DFT results

Compound; Space group; Functional; net magnetic moment μ [μB/atom]; measured
CrO2; R-3m; r²SCAN+U; 0.67; CrO2 (P42/mnm): saturation moment per atom = 0.69 μB (low-temperature saturation value)
Ta2Se3; P2_1/m; r²SCAN; 0.00; -
TaBS; P-3m1; HSE06+D3; 0.00; -
Li13Cu2N5; P6/mmm; r²SCAN; 0.00; -